r2SCAN+rVV10 run on atomic F adsorbed on bare monoclinic HfO2(001), coverage 0.95 per nm² (remark: not checked against measurements; the surface is metastable, as it has a lower form; a bond of the surface opens) finished: energy of adsorption, negative when adsorption is favorable = -3.87 eV, adsorption energy E_ads, with ½ E(F2) as the adsorbate reference = -3.01 eV
rev-vdW-DF2 run on MoO2Cl2 adsorbed on bare Al(111), coverage 0.91 per nm², intact (remark: the same calculation in r2SCAN+rVV10 missed its lab check; partly dissociated, with a bond stretched by over 18%; at best metastable, as a reacted form is lower in r2SCAN+rVV10) finished: energy of adsorption, negative when adsorption is favorable = -2.39 eV
ωB97M-V//r2SCAN+rVV10 run on SiHMe3 adsorbed on hydroxylated α-Al2O3(0001), with 15.3 bridging OH per nm², 0.73 intact molecules per nm² (remark: not checked against measurements) finished: energy of adsorption, negative when adsorption is favorable = -0.46 eV
r2SCAN+rVV10//rev-vdW-DF2 run on adsorbed CO2 on Co(0001) (remark: the same calculation in rev-vdW-DF2 missed its lab check) finished: Ead (negative = bound) = -0.23 eV, formation energy referenced to gas-phase H2O, CH4 and H2 = 2.10 eV